Q: What does r²SCAN give for a (101)-oriented surface of orthorhombic strontium hydroxide (Sr(OH)2) (Pnma)?
A: The γ_surf is 0.33 J/m².

Q: What does r2SCAN+U+rVV10 give for rhombohedral K6Li2MnMo6O24·12H2O (R-3m) (remark: the magnetic order is undecided)?
A: The maximum local magnetic moment is 2.68 Bohr magnetons, the magnetic polarization J is 0.04 T and the FM stabilisation energy against the most favourable competing order is 0.0 meV per magnetic atom.